First-principles data

compound & method & Zr 4d partial density of states at the Fermi level per eV per Zr atom & V 3d partial density of states at the Fermi level per eV per V atom \\
\hline
C15 ZrV2 & r²SCAN & 1.19 & 1.17 \\